Calculated properties

Within PET-OMat-S (machine-learned potential), the neutral point defect Pt_Sc in Pt₉VSc₂ in P4/mmm (24-atom supercell, elemental reference states) is found to have an E_form of 4.08 eV.
Within DFT-r2SCAN, a neutral Si vacancy (next to 1 Mo, 1 Nb, 5 Si and 3 W) in Nb2WMoSi8 in Cmm2 (36-atom cell, from the pure elements) is found to have an E_form of 2.99 eV.
Within DFT-r2SCAN, a neutral Ba vacancy in Ba2SrPd4Sn3 in P-4m2 (30-atom cell, from the pure elements) (remark: doubtful: it includes the strain energy of another functional's geometry) is found to have an E_form of 2.73 eV.
The neutral point defect V_Sc (site 2 of 2) in Sc₈GeAs₅ in I-4 (28-atom supercell, elemental reference states) was studied in optB88-vdW (remark: doubtful: it includes the strain energy of another functional's geometry), where its E_form equals 1.43 eV.
The neutral point defect V_Sc in Ga₅MoSc₂ in I4mm (32-atom supercell, elemental reference states) was studied in DFT-r2SCAN (remark: doubtful), where its E_form equals 1.87 eV.
The neutral point defect V_Mg in Au₆Mg in P4/mmm (28-atom cell, Mg-rich growth conditions) was studied in DFT-r2SCAN, where its E_form equals 1.86 eV.
The neutral point defect W_Zr in Ti₃WZrC₅ in R3m (40-atom supercell, elemental reference states) was studied in DFT-r2SCAN, where its E_form equals 1.45 eV.
Within PET-OMat-S+D3(BJ) (machine-learned potential), the neutral point defect V_S (site 3 of 4) in Sn₄ZrS₄Se₆ in P3m1 (45-atom supercell, elemental reference states) is found to have an E_form of 1.52 eV.
The neutral point defect V_Ge in ordered Ge₀.₅Si₀.₅O₂ in P2₁/c (36-atom supercell, elemental reference states) was studied in WC (remark: doubtful: it includes the strain energy of another functional's geometry), where its E_form equals 11.38 eV.
The neutral point defect Pt_Zr in PdPtZrMg in F-43m (32-atom supercell, elemental reference states) was studied in DFT-PBEsol, where its E_form equals 1.33 eV.
A neutral Ca vacancy (site 1 of 2) in Ca8AuBi5 in I-4 (28-atom cell, from the pure elements) was studied in MACE-MPA-0 (machine-learned potential), where its E_form equals 2.21 eV.
Within MACE-MPA-0 (machine-learned potential), the neutral point defect Biᵢ in BiSc₆O₁₂ in R-3 (38-atom supercell, elemental reference states) is found to have an E_form of 0.37 eV.
Within DFT-r2SCAN, a neutral Sc-on-Ir antisite in Sc4IrAl3 in Pmmm (32-atom cell, from the pure elements) is found to have an E_form of 3.11 eV.
A neutral Pt vacancy in Pt6ZnSb in Fm-3m (32-atom cell, from the pure elements) was studied in r2SCAN+rVV10, where its E_form equals 0.72 eV.
Within DFT-PBEsol, a neutral Ca vacancy (site 1 of 2) in Ca2HfZrSb4 in P2/m (32-atom cell, from the pure elements) is found to have an E_form of 3.24 eV.
The neutral point defect V_Cs in cubic perovskite CdCsCl₃ (40-atom supercell, elemental reference states) was studied in DFT-PBEsol, where its E_form equals 5.41 eV.